At the r²SCAN on r²SCAN+rVV10 geometries level, a polar o-phase (Pca21) Hf<sub>0.5</sub>Zr<sub>0.5</sub>O<sub>2</sub> (110) film with 8 layers of metal ions and vacuum on both sides (polar axis c, Hf and Zr in alternate planes, at -3% biaxial strain, bare) (remark: not checked against measurements; it may have no barrier to the lower form; only metastable) shows a surface energy σ (mean of both faces, relative to the equally strained crystal) of 1.89 J/m^2, an energy relative to the unstrained bulk monoclinic (P21/c) phase of 669.0 meV per cation and an absolute electrostatic potential energy difference between the vacuum regions on either side of the slab of 0.01 eV.
According to HSE06 on r²SCAN geometries, an In atom (bonded to 6 O at 2.10 to 2.40 Å) in amorphous InGaZnO4 of low density (5.53 g/cm³) (defect-free, quenched sample 3) (remark: such values missed their lab check, which had only other elements; a learned potential made the glass) has a ¹¹⁵In quadrupole coupling C_Q (eQV_zz/h) of 189 MHz.
According to RPBE//rev-vdW-DF2, the reaction Ni(CO)2* → Ni(CO)* + CO* on Ni/Si-terminated NiSi(010) (axes b < a < c) (remark: this method puts whole depositions too far uphill) has a reaction energy relative to isolated adsorbed species, without coadsorbate interactions of -0.29 eV.
At the r²SCAN+rVV10 level, the reaction O-H* + butanal → O-(butanal·H)* on non-crystalline TiO<sub>2</sub> with 4.1 surface OH groups per square nanometer (1.46 nm² cell) (remark: one patch of a glass that a learned potential made) shows a d<sub>TS</sub>(H–O) of the bond formed in the reaction of 1.28 angstrom, a d<sub>TS</sub>(C–O) of the bond formed in the reaction of 1.46 angstrom, a d<sub>TS</sub>(O–H) of the bond cleaved in the reaction of 1.15 angstrom, a lower bound on ν<sub>imag</sub> of the transition state of 726 cm-1 and a zero-point energy difference between the transition state and the separated reactants of 0.00 eV.